Computed values

MgZnO2 (space group R3m, no. 160), Cu-on-Zn substitution (Cu(Zn)) (site 2 of 2), site fraction 1/8
functional: DFT-LDA
length of lattice vector a: 3.191 Å
c lattice constant: 31.16 Å
⟨d⟩ from the doped site to its 4 NNs: 1.958 Å
change in average atomic volume: -0.212 %

C (space group Fd-3m, no. 227), (110)-oriented surface, 8.8 Å slab, dangling bonds saturated with H
functional: GGA-PBEsol
electron affinity (EA): 1.00 eV

CuO (space group P4_2/mmc, no. 131), (101)-oriented surface, 7.6-Å-thick slab
functional: GGA-PBEsol
surface energy per unit area: 0.77 J/m²

SnPbS2 (space group P4/mmm, no. 123)
functional: revPBE
remark: doubtful: it includes the strain energy of another functional's geometry
mixing enthalpy with respect to Fm-3m PbS and Fm-3m SnS: 6.796 meV/atom